First-principles data

When actinium telluride (AcTe) (#194) is calculated with DFT-r2SCAN, the average volume per atom is 38.1 A^3/atom.